First-principles data

Calculations on a two-atom system of uncharged F and Ni in free space (most stable electronic state found within the spin-unrestricted approach) with scalar-relativistic Hartree-Fock (remark: unlike r2SCAN's) yield a N↑ − N↓ at 1.4 Å separation of 3 and a N↑ − N↓ at 1.5 Å separation of 3.
With binary-encounter-Bethe (BEB) theory on Hartree-Fock orbitals with an ωB97M-V threshold, we obtain for gaseous Ir(Me-amd)(CO)2 (name: dicarbonyl(N,N'-dimethylacetamidinato)iridium) (remark: not checked against measurements; Hartree-Fock's electronic state may differ from DFT's) a maximum total electron ionization cross section σ$_{max}$ of 24.5 Å² and an electron ionization (EI) cross-section peak energy of 82 eV.
Calculations on tetragonal Zr$_{9}$Ni$_{11}$ (I4/m) (r2SCAN-relaxed structure) with LAK + Boltzmann transport with a constant mean free path (remark: the same calculation in r2SCAN missed its lab check) yield a low-field ordinary Hall constant at 295 K for a field applied along the a direction (positive if hole-like) of 4.47 ×10⁻¹⁰ m³/C, an ordinary weak-field Hall coefficient at 295 K with the field along the c axis (negative for electron-like carriers) of 8.43 ×10⁻¹⁰ m³/C and an orientation-averaged normal Hall coefficient at 295 K (low field, negative for n-type conduction) of 5.79 ×10⁻¹⁰ m³/C.
With DD-PBE0 on r2SCAN geometries, we obtain for one extra K atom in a BPSG network with three B and two P to every 14 Si (+1 charge state, Fermi level at the middle of the gap, averaged over supercells using the most stable site in each) (remark: not checked against measurements; the glass is a bond-switching model) a dissolution energy with respect to a free K atom of -4.06 eV.